Ba4Al3InSn4H4 (space group P3m1, No. 156) by MACE-MPA-0 (machine-learned potential) -> bulk modulus K 39 GPa
intermetallic Ti5Ru4Rh (space group P4/mmm, No. 123) by DFT-PBEsol -> bulk modulus K 230 GPa
intermetallic Ti4RhPd (space group P4/mmm, No. 123) by PET-MAD-S 1.6 (machine-learned potential) -> bulk modulus K 137 GPa
Cd5ZnS2Se4 (space group P31m, No. 157) by Stillinger-Weber (force field) -> bulk modulus K 58 GPa
MnBe3Se4 (space group P-43m) by DFT (r2SCAN) (remark: not the ground state) -> bulk modulus K 73 GPa
Ba2Ca2SbBiS (space group I4mm, No. 107) by DFT-PBEsol -> bulk modulus K 37 GPa
BiSnO2Br (space group Fmm2, No. 42) by MACE-MPA-0 (machine-learned potential) -> bulk modulus K 49 GPa
intermetallic Co4PdNi (space group Amm2, No. 38) by PET-OMat-S (machine-learned potential) -> bulk modulus K 175 GPa
PtTeS4 (space group P-1, No. 2) by r²SCAN+rVV10 -> bulk modulus K 38 GPa
intermetallic MoCoGa (space group F-43m, No. 216) by MACE-MPA-0 (machine-learned potential) -> bulk modulus K 187 GPa
intermetallic Pt2AuCu2Pd3 (space group C2/m, No. 12) by EAM (force field) -> bulk modulus K 204 GPa
intermetallic Ta10CuPd (space group P-1, No. 2) by EAM (force field) -> bulk modulus K 166 GPa
intermetallic Ca2LaZn2Ga2 (space group R-3m, No. 166) by DFT-PBEsol -> bulk modulus K 31 GPa
TiBrCl (space group Cm) by PET-OMat-S+D3(BJ) (machine-learned potential) -> bulk modulus K 33 GPa
intermetallic Cr3Fe2Ir4 (space group Immm, No. 71) by DFT (r2SCAN) (remark: not the ground state; doubtful) -> bulk modulus K 223 GPa
Cd8O2SeS5 (space group Pm, No. 6) by SevenNet-l3i5+D3(BJ) (machine-learned potential) -> bulk modulus K 64 GPa